DFT results

OH-terminated amorphous TiO2 (4.1 OH nm⁻²), TiCl4 adsorbed on a full inhibitor layer of butanethiol (bound by BuSH + OH* → C4H9S* + H2O; 2.7 per nm²), 1.46 nm² cell by rev-vdW-DF2//r2SCAN+rVV10 (remark: not checked against measurements; one patch of a glass that a learned potential made) => E_ads of the molecule (negative = bound) -1.31 eV
the (101) twin boundary in monoclinic HfO2 by r2SCAN (remark: from thin grains and few k-points, so it can be tenths of an eV off) => highest occupied level relative to the bulk valence band maximum -0.02 eV, lowest unoccupied level minus the bulk CBM 0.15 eV
gaseous ZnCl(OPh), name: chloro(phenoxo)zinc by ωB97X-D3(BJ) => Hirshfeld atomic charge of Zn 0.62 e, Hirshfeld atomic charge of Cl -0.28 e, Hirshfeld charge on the phenoxo ligand -0.34 e
Si3Ge (P-4m2) with Ga on 12.5% of the Ge sites (1.5×10²¹ cm⁻³), ordered alloy, periodic array of neutral dopants, at the undoped r2SCAN lattice, no spin-orbit coupling by HSE06 on r2SCAN geometries (remark: not checked against measurements) => number of free holes per dopant atom 1, calculated undoped host band gap 0.905 eV
the gas-phase dissociative electron attachment e⁻ + Ge(SiMe3)Cl3 → Ge(SiMe3)Cl2 + Cl⁻ by B2GP-PLYP-D3(BJ)//ωB97X-D3(BJ) (remark: not checked against measurements) => thermodynamic threshold (T = 0 K) 0.39 eV
wurtzite Al0.67Sc0.33N with Ge on 6.25% of the cation sites and compensating vacancies on 2.08% of the cation sites, stress-free, one quasi-random Al28Sc16Ge3N48 cell, single domain by r2SCAN (remark: not checked against measurements) => e33 2.44 C/m2, e31 -0.53 C/m2, e15 -0.23 C/m2, e31,eff of a substrate-clamped thin film -1.96 C/m2
clean Cu(111), reaction Hf(NEtMe)4 → C12H31HfN4* + H* (by C-H scission; Hf(NEtMe)4 = tetrakis(ethylmethylamido)hafnium) at a full inhibitor layer of ethanol (bound by EtOH → C2H5O* + ½ H2; 4.7 per nm²), 1.48 nm² cell by rev-vdW-DF2//r2SCAN+rVV10 (remark: not checked against measurements; the inhibitors move aside, over an unknown barrier) => reaction energy before product desorption, relative to the separated reactants 0.67 eV
gaseous [(CuCl)2]⁻, doublet, rearranged, anion of: copper monochloride dimer by ωB97X-D3(BJ) => zero-point energy correction 0.070 eV
aqueous reaction CH3C(O)OOH + H13FSi9 (SMILES F[Si]12[SiH2][SiH]3[SiH2][SiH]([SiH2][SiH]1[SiH2]3)[SiH2]2) → CH3COOH + H13FOSi9 (SMILES F[Si]12O[SiH2][SiH]3[SiH2][SiH]([SiH2][SiH]1[SiH2]3)[SiH2]2), undissociated molecules at 1 mol/L in pure water, no explicit solvent by ωB97M-V/SMD//B3LYP-D4 (remark: checked against only a few measurements) => ΔG of reaction (25 °C) -511.3 kJ/mol, change in electronic energy on reaction -519.3 kJ/mol
MgO, N-on-O substitution (NO), in its lowest form at each charge by HSE06 (remark: not checked against measurements) => isotropic elastic dipole in charge state -1 with the Fermi level at the VBM (positive for lattice expansion) 5.2 eV
gaseous Mo(CO)(PH3)⁺, sextet, cation of: carbonyl(phosphine)molybdenum by ωB97X-D3(BJ) => Hirshfeld atomic charge of Mo 0.48 e, Hirshfeld partial charge on the carbonyl (CO) ligand 0.17 e, Hirshfeld (stockholder) charge on the phosphane ligand 0.35 e, net Hirshfeld spin population at the Mo site 4.62, Hirshfeld spin population of the CO ligand 0.24, Hirshfeld spin population on the PH₃ ligand 0.15
a-GaZnO (Ga:Zn = 1:5), O atom (bonded to 4 Zn; 2.64 Å from the defect) at an O vacancy (charge +2; the missing O was bonded to 4 Zn; nearest metals Zn at 2.1 Å, Zn at 2.3 Å, Zn at 2.3 Å, Zn at 2.4 Å and Zn at 2.9 Å) by r2SCAN (remark: not checked against measurements; a learned potential made the glass; without the cell's charged background, about 0.2 eV higher per unit of positive charge; with the core hole its sign may differ) => initial-state O 1s core-level binding energy shift relative to the O average in the defect-free film 0.26 eV, defect-induced initial-state shift in the O 1s binding energy of the same atom 0.46 eV
the reactant complex of the gas-phase oxidative addition RhCl(PF3) + H2O → RhH(OH)Cl(PF3), triplet by PBE0-D3(BJ)//ωB97X-D3(BJ) (remark: not checked against measurements) => ΔH(298 K) relative to separated reactants -56.6 kJ/mol
gaseous SbPhCl2⁺, doublet, cation of: dichloro(phenyl)antimony by ωB97X-D3(BJ) => zero-point energy correction 2.543 eV
a-InGaZnO4 obtained at a quenching rate of 270 K ps⁻¹, O atom (neighbours Zn at 1.98 Å (which has 5 O), In at 2.05 Å (4 O), In at 2.13 Å (5 O); 2.74 Å from the defect) at interstitial H (charge -1; as H on metal; nearest metals Zn at 1.7 Å, In at 1.9 Å, Ga at 2.9 Å, In at 3.1 Å and Ga at 3.5 Å) by HSE06 on r2SCAN geometries (remark: such values missed their lab check; a learned potential made the glass; usually not the lowest form at this charge; includes a lasting rearrangement of the glass) => NQCC C_Q for ¹⁷O 6.02 MHz, η (EFG) 0.67
substitutional Cu at the Si site 0.3 Å below the Ni/Si-terminated NiSi(111) surface, axes b < a < c by rev-vdW-DF2 => Cu height above the topmost atoms of the clean surface -0.17 Å, Cu displacement from the ideal lattice site 0.19 Å, distance from the copper atom to its nearest silicon neighbor 2.39 Å, distance from the copper atom to its nearest nickel neighbor 2.40 Å, Bader charge on Cu 0.01 e, max. host atom displacement 0.11 Å